Calculated properties

According to PBEsol on HSE06 geometries, an Ir$_\text{Al}$ center in corundum (aluminum oxide) (charge +1, spin 1/2, about C3 symmetry, nucleus: O with 3 Al at 1.85 to 2.01 Å and 1 Ir at 1.97 Å, 1.97 Å from the atom with the most spin, mean of 3 alike) has an isotropic ¹⁷O HFCC of -3.62 MHz, an electron–nuclear dipolar coupling constant T for ¹⁷O (A∥ = A$_{iso}$ + 2T) of -10.8 MHz, a ¹⁷O C$_{Q}$ of -4.57 MHz and an integrated spin magnetization in the atom's Voronoi volume of 0.066 electrons.
At the PBEsol on HSE06 geometries level, the (Ti$_\text{Mg}$–Li$_\text{Mg}$) defect complex in magnesia (MgO) (charge 0, spin 1/2, about Cs symmetry, nucleus: O with 1 Ti at 2.07 Å and 5 Mg at 2.12 to 2.20 Å, 2.07 Å from the atom with the most spin) shows an isotropic ¹⁷O HFCC of 1.29 MHz, an electron–nuclear dipolar coupling constant T for ¹⁷O (A∥ = A$_{iso}$ + 2T) of -0.32 MHz, a ¹⁷O C$_{Q}$ of -0.36 MHz and an integrated spin magnetization in the atom's Voronoi volume of -0.004 electrons.
At the r2SCAN on HSE06 geometries level, the (Li$_\text{Ga}$–Hf$_\text{Ga}$) defect complex in monoclinic gallium(III) oxide (charge 0, spin 1/2, on the Ga site with 6 O at a mean 2.00 Å and the Ga site with 6 O at a mean 2.00 Å, about C1 symmetry, nucleus: O with 3 Ga at 1.84 to 1.96 Å, 2.99 Å from the atom with the most spin) (remark: in a test radical the isotropic part was over 25% off the all-electron value) shows an isotropic ¹⁷O HFCC of -8.38 MHz and an electron–nuclear dipolar coupling constant T for ¹⁷O (A∥ = A$_{iso}$ + 2T) of -7.30 MHz.
At the r2SCAN on HSE06 geometries level, a vacancy of O next to a vacancy of Y in cubic Y2O3 (Ia-3) (charge 0, spin 1/2, on the Y site with 6 O at a mean 2.28 Å, about C1 symmetry, nucleus: O with 3 Y at 2.28 to 2.39 Å, with the most spin) (remark: this charge is never the stable one; in a test radical the isotropic part was over 25% off the all-electron value) shows an isotropic ¹⁷O HFCC of -87.7 MHz and an electron–nuclear dipolar coupling constant T for ¹⁷O (A∥ = A$_{iso}$ + 2T) of -116 MHz.
According to hybrid DFT (HSE06), Ti on Hf's site next to interstitial H in HfZrO4 (Pc) (polar orthorhombic phase, Hf and Zr in alternate (001) planes, charge -2, spin 1/2, about C1 symmetry, nucleus: O with 1 Hf at 2.02 Å, 1 Ti at 2.12 Å and 1 Zr at 2.13 Å, 2.12 Å from the atom with the most spin) has an isotropic ¹⁷O HFCC of 2.23 MHz, an electron–nuclear dipolar coupling constant T for ¹⁷O (A∥ = A$_{iso}$ + 2T) of -2.10 MHz, a ¹⁷O C$_{Q}$ of 1.69 MHz, an asymmetry parameter η of 0.61, an integrated spin magnetization in the atom's Voronoi volume of 0.015 electrons and a N$_{p}$↑ − N$_{p}$↓ in the atom's PAW sphere of 0.002 electrons.
According to DD-PBE0 on HSE06 geometries, the (F$_\text{O}$–C$_\text{O}$) defect complex in ferroelectric orthorhombic hafnia (charge 0, spin 1/2, on the O site with 3 Hf at a mean 2.10 Å and the O site with 4 Hf at a mean 2.18 Å, about C1 symmetry, nucleus: O with 4 Hf at 2.14 to 2.25 Å, 2.53 Å from the atom with the most spin) (remark: this charge is never the stable one; the electron may be partly the host's own) has an isotropic ¹⁷O HFCC of -28.6 MHz, an electron–nuclear dipolar coupling constant T for ¹⁷O (A∥ = A$_{iso}$ + 2T) of -9.88 MHz and an integrated spin magnetization in the atom's Voronoi volume of 0.064 electrons.
At the DD-PBE0 on HSE06 geometries level, the (F$_\text{i}$–Ga$_\text{Zr}$) defect complex in monoclinic zirconium dioxide (charge -1, spin 1/2, about C1 symmetry, nucleus: O with 3 Zr at 2.06 to 2.14 Å, 2.49 Å from the atom with the most spin) (remark: this charge is never the stable one) shows an isotropic ¹⁷O HFCC of -6.65 MHz, an electron–nuclear dipolar coupling constant T for ¹⁷O (A∥ = A$_{iso}$ + 2T) of -6.39 MHz, a ¹⁷O C$_{Q}$ of -0.99 MHz and an integrated spin magnetization in the atom's Voronoi volume of 0.035 electrons.
According to r2SCAN on HSE06 geometries, the (Al$_\text{Ge}$–Al$_\text{Ge}$) defect complex in argutite (germania) (charge -1, spin 1/2, about Cs symmetry, nucleus: O with 1 Ge at 1.97 Å and 2 Al at 1.97 to 2.01 Å, with the most spin) (remark: in a test radical the isotropic part was over 25% off the all-electron value) has an isotropic ¹⁷O HFCC of -70.2 MHz and an electron–nuclear dipolar coupling constant T for ¹⁷O (A∥ = A$_{iso}$ + 2T) of -88.5 MHz.
According to hybrid DFT (HSE06), the (Sn$_\text{Zn}$–Cu$_\text{Zn}$) defect complex in zinc(II) oxide (ZnO) (charge +2, spin 1/2, about C1 symmetry, nucleus: O with 4 Zn at 1.96 to 1.98 Å, 4.88 Å from the atom with the most spin) has an isotropic ¹⁷O HFCC of -1.49 MHz, an electron–nuclear dipolar coupling constant T for ¹⁷O (A∥ = A$_{iso}$ + 2T) of -0.65 MHz, a ¹⁷O C$_{Q}$ of -0.25 MHz, an asymmetry parameter η of 0.29, an integrated spin magnetization in the atom's Voronoi volume of 0.003 electrons and a N$_{p}$↑ − N$_{p}$↓ in the atom's PAW sphere of 0.003 electrons.
According to r2SCAN on HSE06 geometries, the (La$_\text{Hf}$–La$_\text{Hf}$) defect complex in zircon-type hafnium orthosilicate (charge -1, spin 1/2, about C2h symmetry, nucleus: O with 1 Si at 1.61 Å and 2 La at 2.33 to 2.38 Å, with the most spin, mean of 2 alike) (remark: in a test radical the isotropic part was over 25% off the all-electron value) has an isotropic ¹⁷O HFCC of -25.8 MHz and an electron–nuclear dipolar coupling constant T for ¹⁷O (A∥ = A$_{iso}$ + 2T) of -33.9 MHz.
At the r2SCAN on HSE06 geometries level, a Cd$_\text{Si}$ center in low quartz (silicon dioxide) (charge +2, spin 2, about C2 symmetry, nucleus: O with 2 Si at 1.59 to 1.64 Å, 2.48 Å from the atom with the most spin, mean of 2 alike) (remark: a lower, rearranged state exists; the ground state is unsure; in a test radical the isotropic part was over 25% off the all-electron value) shows an isotropic ¹⁷O HFCC of -1.54 MHz and an electron–nuclear dipolar coupling constant T for ¹⁷O (A∥ = A$_{iso}$ + 2T) of -3.67 MHz.
At the PBEsol on HSE06 geometries level, a Mn$_\text{La}$ center in A-lanthana (charge 0, spin 2, about C1 symmetry, nucleus: O with 3 La at 2.28 to 2.34 Å, 3.15 Å from the atom with the most spin) shows an isotropic ¹⁷O HFCC of -1.80 MHz, an electron–nuclear dipolar coupling constant T for ¹⁷O (A∥ = A$_{iso}$ + 2T) of -0.87 MHz, a ¹⁷O C$_{Q}$ of 1.12 MHz and an integrated spin magnetization in the atom's Voronoi volume of 0.021 electrons.